Formula, Symmetry, Case, Method, Remark, Work function [eV]
Hf2Au3Cu, -, "(110)-oriented film, about 7 Å thick", WC, -, 4.31
CoAgAl2, P-3m1, "(11-20) surface, 8.5 Å film", GAM, -, 4.11
YPd4Sb2, P42/mnm, "(001) surface, 6.5 Å film", DFT (r2SCAN), -, 4.28
Ba2Al, C2/m, "(010) surface, 9.1 Å film", vdW-DF2, -, 2.61
V3B2, P4/mbm, "(101) surface, 5.3 Å film", hybrid DFT (HSE06), -, 3.79
Zr3CoNi2Al3, P-62m, "(10-10) surface, 17.6 Å film", r2SCAN+rVV10, -, 3.82
TaWSe4, Pmma, "two-dimensional structure, 2 layers", hybrid DFT (HSE06), -, 5.53
Ta2Se, P4/nmm, "two-dimensional structure, 1 layer", rVV10, -, 3.83
Ti4Nb4Ir, I4/mmm, "(100) surface, 9.6 Å film", DFT (PBEsol), -, 3.61
Hf6C3N2O, C2/m, "(100) surface, 13.7 Å film", hybrid DFT (HSE06), -, 2.30
SrZnGa2, Cmcm, "(001) surface, 6.7 Å film", hybrid DFT (HSE06), -, 2.54
BaCo2Si2, -, "(101)-oriented film, about 11 Å thick (on the ordered crystal's own axes), with Pb for the outermost Si", DFT (r2SCAN), -, 4.17
Mg2MnPd3, P-3m1, "(10-10) surface, 7.6 Å film", DFT (PBEsol), not the ground state, 3.99
Zr3Rh2PdAl3, P-62m, "(10-10) surface, 12.3 Å film", DFT (PBEsol), -, 3.97
La4SbSe2S, Imma, "(110) surface, 15.2 Å film", hybrid DFT (HSE06), -, 2.64
UCu2Ge2, I4/mmm, "(100) surface, 4.0 Å film", DFT (r2SCAN), -, 4.22
ZrVTe4, -, two-dimensional structure, r2SCAN+rVV10, -, 5.25
Fe3Pt, P63/mmc, "(0001) surface, 10.6 Å film", DFT (r2SCAN), -, 5.01
Pt5Al, P4/mmm, "(101) surface, 10.8 Å film", hybrid DFT (HSE06), -, 5.29
Au2Cu3InSn6, R-3, "(11-20) surface, 11.2 Å film", DFT (PBEsol), -, 4.25
CaY2Au2CuIn3, Amm2, "(110) surface, 3.6 Å film", DFT (r2SCAN), -, 3.19
ZrNiCuAl, F-43m, "(110) surface, 8.6 Å film", DFT (r2SCAN), -, 3.96
CaY3, -, "(0001)-oriented film, about 11 Å thick ({0001} on the underlying hexagonal axes), with La for the outermost Ca", SG4, -, 3.30
Co3PdNi2, P-6m2, "(11-20) surface, 7.6 Å film", DFT (PBEsol), -, 4.62